ωB97M-V//ωB97X-D3(BJ) predicts that the gas-phase dissociation Co(CO)2(NO)(thf)⁺ → Co(CO)(NO)(thf)⁺ + CO (thf: tetrahydrofuran) (remark: not checked against measurements; far from the other functionals; spin-contaminated) has a 0 K dissociation energy of 0.86 eV. ωB97M-V//ωB97X-D3(BJ) gives the gas-phase dissociation CoCp(CO)(OH2)⁺ → CoCp(CO) + H2O⁺ (remark: not checked against measurements) a 0 K dissociation energy of 6.65 eV. ωB97M-V//ωB97X-D3(BJ) predicts that the gas-phase dissociation Fe(CO)3(thf)⁺ → Fe(CO)3 + THF⁺ (thf: tetrahydrofuran) (remark: not checked against measurements; a ground state's spin is unsure) has a 0 K dissociation energy of 4.41 eV. ωB97M-V//ωB97X-D3(BJ) gives the gas-phase dissociation Sb(NHMe)3⁺ → Sb(NHMe)2 + NHMe⁺ (rearranged) (remark: not checked against measurements) a 0 K dissociation energy of 1.01 eV. ωB97M-V//ωB97X-D3(BJ) predicts that the gas-phase dissociation ScCl2(NMe2)⁻ → ScCl(NMe2) + Cl⁻ (remark: not checked against measurements) has a 0 K dissociation energy of 2.94 eV. ωB97M-V//ωB97X-D3(BJ) predicts that the gas-phase dissociation LaCl2(NMe2)⁺ → LaCl2 + NMe2⁺ (rearranged) (remark: not checked against measurements) has a 0 K dissociation energy of 1.94 eV. ωB97M-V//ωB97X-D3(BJ) gives the gas-phase dissociation Sn(MeCp)2⁺ (rearranged) → Sn(MeCp)⁺ + MeCp (remark: not checked against measurements) a 0 K dissociation energy of 0.73 eV. ωB97M-V//ωB97X-D3(BJ) gives the gas-phase dissociation Ni(OH)(hfac)⁻ → Ni(hfac)⁻ + OH (hfac: hexafluoroacetylacetonato) (remark: not checked against measurements; the double hybrid and the other functionals disagree; a ground state's spin is unsure) a 0 K dissociation energy of 3.99 eV. ωB97M-V//ωB97X-D3(BJ) gives the PCl2⁺ + NiPr2 dissociation channel of isolated PCl2(NiPr2)⁺ (remark: not checked against measurements; the ion is at best metastable) a 0 K dissociation energy of 3.23 eV. ωB97M-V//ωB97X-D3(BJ) predicts that the gas-phase dissociation Ti(OMe)4(NHMe2)⁻ → Ti(OMe)3(NHMe2)⁻ + OCH3 (remark: not checked against measurements; a ground state's spin is unsure; spin-contaminated) has a 0 K dissociation energy of 4.61 eV. ωB97M-V//ωB97X-D3(BJ) predicts that the gas-phase dissociation MnEt(CO)4⁻ (rearranged) → MnEt(CO)3⁻ + CO (remark: not checked against measurements; the double hybrid and the other functionals disagree; far from the other functionals) has a 0 K dissociation energy of 1.28 eV. ωB97M-V//ωB97X-D3(BJ) gives the gas-phase dissociation Cr(CO)5(SMe2)⁺ → Cr(CO)5 + Me2S⁺ (remark: not checked against measurements; far from the other functionals; the double hybrid and the other functionals disagree) a 0 K dissociation energy of 3.03 eV. ωB97M-V//ωB97X-D3(BJ) gives the gas-phase dissociation SeCl(NEt2)⁺ → SeCl⁺ + NEt2 (remark: not checked against measurements; the ion is at best metastable) a 0 K dissociation energy of 3.65 eV. ωB97M-V//ωB97X-D3(BJ) predicts that the gas-phase dissociation MgCp2(OH2)⁺ → MgCp(OH2)⁺ + Cp (remark: not checked against measurements) has a 0 K dissociation energy of 1.07 eV. ωB97M-V//ωB97X-D3(BJ) predicts that the gas-phase dissociation Hf(NMe2)3⁺ → Hf(NMe2)2 + NMe2⁺ (rearranged) (remark: not checked against measurements) has a 0 K dissociation energy of 4.16 eV. ωB97M-V//ωB97X-D3(BJ) gives the gas-phase dissociation Pd(OH)(hfac)⁻ → Pd(OH)⁻ + hfac (hfac: hexafluoroacetylacetonato) (remark: not checked against measurements) a 0 K dissociation energy of 4.55 eV.